{"compound": "FeNbBr6", "space_group": "P-31m, No. 162", "method": "PBE+U", "heat of formation [eV/atom]": -0.83}
{"compound": "CaWO4 (calcium wolframate)", "space_group": "Cmcm, No. 63", "method": "HSE06", "calculated band gap [eV]": 6.48}
{"compound": "MnI2·2H2O", "space_group": "Imm2, No. 44", "method": "r2SCAN+rVV10", "calculated minimum vertical gap between the valence and conduction bands [eV]": 3.16}
{"compound": "RbPSe3", "space_group": "P3_121, No. 152", "method": "HSEsol", "heat of formation [eV/atom]": -0.61}
{"compound": "Hf6Ta4Co7", "space_group": "I4/mmm", "method": "r²SCAN", "mean atomic volume [Å3/atom]": 16.1}
{"compound": "ZrGeTe", "space_group": "P-3m1, No. 164", "method": "PBE", "net magnetization [μB/atom]": 0.00}
{"compound": "CsSnI3 (caesium tin iodide)", "space_group": "Pnma, No. 62", "method": "PBE", "net magnetization [μB/atom]": 0.00}
{"compound": "CdPdCl6", "space_group": "R3, No. 146", "method": "r2SCAN+rVV10", "Cl2 release energy [eV per molecule]": 0.89, "weight fraction released as Cl2 in the first step [%]": 8.2}
{"compound": "CsCuF4", "space_group": "P4/nmm, No. 129", "method": "r²SCAN", "maximum on-site magnetic moment [Bohr magnetons]": 1.22, "magnetic polarization J [T]": 0.25}
{"compound": "SnTa2O6", "space_group": "C2/c", "method": "r²SCAN", "net magnetization [μB/atom]": 0.00}
{"compound": "ScPdSn", "space_group": "P-62c, No. 190", "method": "r²SCAN", "heat of formation [eV/atom]": -0.88}
{"compound": "CsYHgTe3", "space_group": "Cmcm", "method": "r²SCAN", "heat of formation [eV/atom]": -1.20}
{"compound": "VMoCl6", "space_group": "R-3, No. 148", "method": "r2SCAN+U+rVV10", "net magnetization [μB/atom]": 0.62}
{"compound": "ZnCrVO4", "space_group": "Imma, No. 74", "method": "a test of r2SCAN's magnetic order (no splitting calculated)", "HSE06 mean altermagnetic band splitting [eV]": 0.000}
{"compound": "Mo3Re2B4C3", "space_group": "P-6m2, No. 187", "method": "r²SCAN", "rigidity modulus [GPa]": 264.1, "Young's modulus (Y) [GPa]": 635}
{"compound": "TaOsGe", "space_group": "Ima2, No. 46", "method": "r²SCAN", "heat of formation [eV/atom]": -0.24}